DFT results

Compound & Symmetry & Theory & Remark & Result \\
\hline
Nb5SnB2 & I4/mcm & DFT-r2SCAN & - & unscreened plasma energy of the conduction electrons 2.79 eV; lowest plasmon excitation energy 20.27 eV; opaque-surface solar absorptance α_sol 45 %; luminous transmittance T_lum for a 10 nm thin film 23 %; width of the energy range where the principal components of Re ε differ in sign 0.00 eV; average interband contribution to Im(ε) in the 800–2500 nm range 39 \\
InSn4Te5 & R-3m & r2SCAN+rVV10 & - & ħω_p 3.17 eV; root mean square (RMS) electron velocity on the Fermi surface 6.43 ×10⁵ m/s; resistivity–mean free path product (ρλ) 35.5 ×10⁻¹⁶ Ω m²; min. plasma freq. 3.00 eV; highest plasma frequency ω_p in any direction 3.49 eV; figure of merit ρλ along the optimal transport axis 32.4 ×10⁻¹⁶ Ω m² \\
SrNiZnGa & R3m & DFT-r2SCAN & - & V_zz(Sr) -7.87 ×10²¹ V/m²; η_Q(Sr) 0.00; unsigned quadrupole coupling constant (QCC) of Sr 58.0 MHz; highest zero-field quadrupole resonance frequency of the Sr nuclei 9.67 MHz; V_zz(Ni) 3.92 ×10²¹ V/m²; η_Q(Ni) 0.00 \\
Ba6As2PS & P21/c & r2SCAN+rVV10 & - & average Bader charge of Ba 1.22 e; average Bader charge of As -1.94 e; average Bader charge of P -1.91 e; average Bader charge of S -1.52 e \\
AuAsTe4 & C2/m & r2SCAN+rVV10 & - & average Bader charge of Au -0.28 e; average Bader charge of As 0.03 e; average Bader charge of Te 0.06 e \\
PrYCu2O4 & P-3m1 & DFT-r2SCAN & 4f levels left out & energy above the hull (EAH) 51 meV/atom; D_calc 5.29 g/cm3 \\
ScZrCoRu & P4mm & DFT-r2SCAN & - & reflectance dip wavelength 640 nm; reflectance at the dip 47 % \\
HfNiIr2 & P4/mmm & DFT-r2SCAN & - & calculated band-gap energy 0.00 eV \\
C11H14ClN3O3S & P-1 & r2SCAN+rVV10 shifted to the HSE06 gap & - & n(589 nm) at 34° from the a axis 1.60; n (λ = 589 nm, E at 46° to c) 1.94; refractive index at 589 nm for light polarized at 30° to b 2.47 \\
Ta4WMo5 & P4/mmm & DFT-r2SCAN & - & G-modulus 97.5 GPa; modulus of elasticity 259 GPa; Poisson's ratio (μ) 0.33; D_calc 14 g/cm3; bulk modulus (K) 252 GPa; Ranganathan–Ostoja-Starzewski anisotropy index 0.36 \\
RbSrAlF6 & Imma & DFT-r2SCAN & - & per-atom electron population of the occupied Rb(4p) states 6.0; occupied Rb 4p band center relative to the valence band maximum -6.56 eV; per-atom electron population of the occupied Al(3p) states 0.5; occupied Al 3p band center relative to the valence band maximum -3.18 eV; per-atom electron population of the occupied F(2p) states 5.7; occupied F 2p band center relative to the valence band maximum -1.40 eV \\
Sc2FePtC & P4/mmm & DFT-r2SCAN & - & unscreened plasma energy of the conduction electrons 4.12 eV; lowest principal unscreened plasma frequency 3.59 eV; lowest plasmon excitation energy 9.20 eV; opaque-surface solar absorptance α_sol 46 %; luminous transmittance T_lum for a 10 nm thin film 30 %; width of the energy range where the principal components of Re ε differ in sign 0.00 eV \\